| Compound | System | Theory | Remark | Result |
|---|---|---|---|---|
| Re_4 on θ-TaN(0001) terminated by 1 ML NH at the next N sites | energetically best mounded or standing shape | PBEsol | an idealized termination | r<sub>min</sub>(Re-Re) within the cluster 2.19 angstrom; shortest interatomic distance to N in the surface 1.98 angstrom; overall charge state of the cluster from Bader charge analysis 1.24 e; total Hirshfeld spin moment of the cluster 0.3 μ_B; cluster/support interaction energy with the isolated cluster kept at its adsorbed geometry (positive for attraction) 6.86 eV |
| Re2/Mo(110) | most stable horizontal arrangement | r²SCAN+rVV10 | - | r<sub>min</sub>(Re-Re) within the cluster 2.57 angstrom; shortest interatomic distance to Mo in the surface 2.38 angstrom; overall charge state of the cluster from Bader charge analysis -0.91 e; total Hirshfeld spin moment of the cluster 0.0 μ_B; cluster/support interaction energy with the isolated cluster kept at its adsorbed geometry (positive for attraction) 11.36 eV |
| a 2-atom Re cluster on bare β-Si3N4(0001) | lowest heaped or upright form | r²SCAN+rVV10 | the surface is metastable, as it has a lower form | r<sub>min</sub>(Re-Re) within the cluster 2.16 angstrom; shortest interatomic distance to N in the surface 2.14 angstrom; overall charge state of the cluster from Bader charge analysis 0.93 e; total Hirshfeld spin moment of the cluster 2.4 μ_B; cluster/support interaction energy with the isolated cluster kept at its adsorbed geometry (positive for attraction) 7.23 eV |
| a 2-atom Re cluster on hydroxylated α-Al2O3(0001), with 15.3 bridging OH per nm² | lowest heaped or upright form | r²SCAN+rVV10 | - | r<sub>min</sub>(Re-Re) within the cluster 2.11 angstrom; shortest interatomic distance to O in the surface 2.11 angstrom; overall charge state of the cluster from Bader charge analysis 0.01 e; total Hirshfeld spin moment of the cluster 0.1 μ_B; cluster/support interaction energy with the isolated cluster kept at its adsorbed geometry (positive for attraction) 1.75 eV |
| Re_4/1T-HfS<sub>2</sub> (monolayer) | most stable horizontal arrangement | r²SCAN+rVV10 | the flat form isn't level | r<sub>min</sub>(Re-Re) within the cluster 2.27 angstrom; shortest interatomic distance to S in the surface 2.24 angstrom; overall charge state of the cluster from Bader charge analysis 1.09 e; total Hirshfeld spin moment of the cluster 1.2 μ_B; cluster/support interaction energy with the isolated cluster kept at its adsorbed geometry (positive for attraction) 8.60 eV |
| a 6-atom Re cluster on bare C54-TiSi2(001) | lowest flat-lying form | r²SCAN+rVV10 | the thin slab distorts; the surface is metastable, as it has a lower form | r<sub>min</sub>(Re-Re) within the cluster 2.38 angstrom; shortest interatomic distance to Si in the surface 2.36 angstrom; overall charge state of the cluster from Bader charge analysis -2.70 e; total Hirshfeld spin moment of the cluster 0.4 μ_B; cluster/support interaction energy with the isolated cluster kept at its adsorbed geometry (positive for attraction) 19.88 eV |
| supported Re_4 cluster on bare AlN(10-10) | energetically best mounded or standing shape | r²SCAN+rVV10 | - | r<sub>min</sub>(Re-Re) within the cluster 2.21 angstrom; shortest interatomic distance to N in the surface 2.07 angstrom; overall charge state of the cluster from Bader charge analysis -0.35 e; total Hirshfeld spin moment of the cluster 0.1 μ_B; cluster/support interaction energy with the isolated cluster kept at its adsorbed geometry (positive for attraction) 7.55 eV |